We ran SOGGA11 on Ti2VC2N (C2/m) (remark: doubtful: the cell and its end members may not have kept one structure) and found that its energy of mixing from Ti3C2N and V3C2N in the Immm structure is 8.187 meV/atom.